{"compound": "amorphous In-Ga-O with In:Ga = 1:5", "system": "O atom (neighbours Ga at 1.81 Å (which has 4 O), Ga at 2.01 Å (6 O), In at 2.22 Å (3 O); 3.68 Å from the defect) at an O vacancy holding one H (charge -1; as H on metal; the missing O was bonded to 1 In and 2 Ga; nearest metals Ga at 1.6 Å, Ga at 2.0 Å, In at 2.2 Å, Ga at 3.3 Å and Ga at 3.3 Å)", "method": "r2SCAN ΔSCF", "remark": "not checked against measurements; a learned potential made the glass; metals trap two of the electrons, and in HSE06 such forms are almost never as stable as charge +1; without the cell's charged background, about 0.2 eV higher per unit of positive charge", "core-level O 1s binding-energy shift (relative to its element's mean in the defect-free film) [eV]": -0.74}
{"compound": "hydrogenated amorphous SiC with 42 atomic percent hydrogen (simulated as Si40C44H60)", "system": "reaction Si-C + HCl → Si-Cl + H-C of one molecule with one Si-C bond, at a 1.89 Å bond chosen for low product energy, attacked Si: 4 C, leaving C: 1 H + 3 Si at 84°, 113° and 116° to the bond", "method": "PBE0-D3(BJ) on r2SCAN+rVV10 geometries", "remark": "not checked against measurements; the glass is a bond-switching model", "energy of the molecule beside the bond before it reacts (relative to the free gas and the empty glass) [eV]": -0.01}
{"compound": "amorphous Ga-Zn oxide (Ga:Zn = 2:1)", "system": "defect-free", "method": "r2SCAN", "remark": "such values missed their lab check; a learned potential made the glass", "mean size of the quadrupole coupling C_Q of ⁶⁷Zn (highest of 8 quenched samples) [MHz]": 25.5, "scatter (1σ) of the mean size of the quadrupole coupling C_Q of ⁶⁷Zn (over 8 quenched samples) [MHz]": 2.0, "mean size of the quadrupole coupling C_Q of ⁷¹Ga (mean over 8 quenched samples) [MHz]": 16.0, "mean size of the quadrupole coupling C_Q of ⁷¹Ga (lowest of 8 quenched samples) [MHz]": 15.0, "mean size of the quadrupole coupling C_Q of ⁷¹Ga (highest of 8 quenched samples) [MHz]": 16.8, "scatter (1σ) of the mean size of the quadrupole coupling C_Q of ⁷¹Ga (over 8 quenched samples) [MHz]": 0.8}
{"compound": "monoclinic hafnium(IV) oxide", "space_group": "P2_1/c", "system": "vacancy-H pair (V_O–H_i), O site surrounded by 3 Hf atoms averaging 2.08 Å away, m_tot(q = +2) = 1 μB, m_tot(q = +1) = 0 μB, q = +1 not in its ground-state configuration", "method": "r2SCAN", "remark": "one charge is never the lowest (negative U); the pair isn't bound at some charges; the host also self-traps holes; such energies were too low in their lab check", "vertical emission energy if radiative (hole capture at charge +1) [eV]": 2.25, "vertical photoionization energy (hole release from charge +2) [eV]": 4.17}
{"compound": "Ru(acac)2(CO)2* → Ru(CH3C(O)CHC(CH2)O)(acac)(CO)2* + H* on Al-modified Ru(10-15) (Al coverage 5.9 nm⁻²)", "system": "1.69 nm² cell, acac: acetylacetonate", "method": "rev-vdW-DF2", "remark": "this method missed its lab check on clean surfaces' barriers; the clean surface was searched harder than the layer; the clean surface's value is doubtful; it binds differently on the clean surface", "energy of the transition state less that on the clean surface, both relative to the gas [eV]": -0.85}
{"compound": "hexagonal La2O3", "space_group": "P-3m1", "system": "Al on La's site next to Al on La's site, charge 0, Ci but nearly C2h symmetry, atom: the other of the defect's two Al, with 4 O and 1 Al as neighbours", "method": "r2SCAN", "single-atom (Einstein) wavenumber (stiffest axis, with all other atoms held) [cm-1]": 539, "single-atom (Einstein) wavenumber (middle axis, with all other atoms held) [cm-1]": 527, "single-atom (Einstein) wavenumber (softest axis, with all other atoms held) [cm-1]": 405}
{"compound": "HfF4(100)", "system": "ligand transfer F* + SiI4 → I* + SiFI3, which hands I to a top Hf atom (originally bonded to 6 F), 1.52 nm² cell", "method": "HSE06-D3(BJ)//r2SCAN+rVV10", "remark": "r2SCAN+rVV10 missed its lab check on barriers; the product has a lower form", "overall barrier (largest rise from any state to a later one, desorption included) [eV]": 1.03}
{"compound": "copper (Cu)", "space_group": "Fm-3m", "system": "randomly placed Cl atoms on Cu sites, 5.8 defects per 100 lattice sites", "method": "r2SCAN on PBEsol geometries", "rough share of the projected density of states at the Fermi level (on Cu) [%]": 97, "rough share of the projected density of states at the Fermi level (on Cl) [%]": 3}
{"compound": "hydroxylated ZnO(10-10) (wurtzite) with 3.0 terminal OH, 3.0 bridging OH and 3.0 H2O per square nanometre", "system": "reaction O-H* + ZnEt2 → O-ZnEt* + C2H6 (first ligand exchange), periodic surface cell, 1.34 nm²", "method": "rev-vdW-DF2//r2SCAN+rVV10", "remark": "r2SCAN+rVV10 missed its lab check on barriers", "activation barrier (from the adsorbed state) [eV]": 0.57, "transition-state energy (relative to the separated reactants) [eV]": 0.01, "reverse barrier (from the adsorbed products) [eV]": 1.51, "overall barrier (largest rise from any state to a later one, desorption included) [eV]": 0.57}
{"compound": "moly disilicide (MoSi2)", "space_group": "I4/mmm", "system": "Hf diffusion by exchange with a vacancy, substitutional on the Mo site, paired with V_Mo", "method": "r2SCAN", "Bader charge of Hf (at the transition state) [e]": 1.19, "magnetic moment of Hf (at the transition state) [μB]": 0, "relaxation volume (at the transition state) [Å³]": 13.4, "shortest Hf-Si distance (at the transition state) [Å]": 2.55, "shortest Hf-Mo distance (at the transition state) [Å]": 3.22}
{"compound": "H-terminated Si(100)-(2×1) (one H per dimer atom)", "system": "gain peak (mostly the antisymmetric deformation of CH3 bonded to O) in the infrared difference spectrum (after less before, reacting groups only, field normal to the surface, 20 cm-1 line width) of the step Si-H* + SiPh(OMe)3 → Si-SiPh(OMe)2* + MeOH, supercell cross-section 1.2 nm²", "method": "r2SCAN+rVV10", "remark": "the product may have lower forms", "harmonic wavenumber [cm-1]": 1482}
{"compound": "diffusion of the interstitial F along the Σ5 (310)[001] symmetric tilt grain boundary in fluorite NiSi2", "method": "r2SCAN", "remark": "not checked against measurements", "migration barrier (along [001]) [eV]": 2.01, "migration barrier (along [1-30]) [eV]": 2.01, "migration barrier in the easiest direction minus the bulk's [eV]": 1.03, "migration barrier in the easiest direction minus the bulk's, plus the segregation energy [eV]": -1.36}
{"compound": "alpha-Al2O3", "space_group": "R-3c", "system": "Se on O's site, charge +4, Se relaxed off the site, like an interstitial beside a vacancy, no free-carrier scattering, 1e20 defects/cm³, averaged over directions", "method": "HSE06 (partly with r2SCAN force constants) + T-matrix and Boltzmann transport", "remark": "the same calculation in r2SCAN missed its lab check on dopants that give free carriers; the defect's scattering is probably a little low", "lattice thermal conductivity at 200 K [W/(m K)]": 33.3, "lattice thermal conductivity at 400 K [W/(m K)]": 17.2, "lattice thermal conductivity at 600 K [W/(m K)]": 12.5}
{"compound": "wurtzite AlN", "space_group": "P63mc", "system": "Hf on Al's site, charge 0, spin 1/2, about Cs symmetry, nucleus: Al with 4 N at 1.87 to 1.89 Å, 3.26 Å from the atom with the most spin", "method": "PBEsol on HSE06 geometries", "remark": "the isotropic part lacks core polarization", "isotropic ²⁷Al hyperfine coupling a [MHz]": 43.1, "axial ²⁷Al hyperfine coupling b (A∥ = a + 2b) [MHz]": 1.41}
{"compound": "amorphous In-Ga-Zn oxide (In:Ga:Zn = 5:1:6)", "system": "In atom (bonded to 5 O; to 6 O without the defect; 2.62 Å from the defect) at interstitial H (charge -1; as a hydroxyl; nearest metals In at 2.6 Å, In at 2.6 Å, In at 2.6 Å, Ga at 2.7 Å and Zn at 2.9 Å)", "method": "HSE06 on r2SCAN geometries", "remark": "such values missed their lab check, which had only other elements; a learned potential made the glass; it may ionize in a larger cell; metals trap two of the electrons, and in HSE06 such forms are almost never as stable as charge +1; includes a lasting rearrangement of the glass", "quadrupole coupling C_Q of ¹¹⁵In [MHz]": -225}
{"compound": "monoclinic (P21/c) HfO2 with Y on 6.25% of the cation sites and compensating vacancies on 1.56% of the O sites", "system": "clamped to the polar phase's (001) plane at -2% biaxial strain, in its own lowest orientation, one quasi-random Hf30Y2O63 cell", "method": "r2SCAN", "remark": "not checked against measurements", "energy relative to the polar Pca21 film [meV per formula unit]": -37.5}